DFT results

[GFN1-xTB (tight binding)] trinickel silicide [Pm-3m, #221], +1% uniaxial strain parallel to [110]: E_strained − E_unstrained = 0.319 meV/atom, σ (uniaxial, tension positive) = 0.415 GPa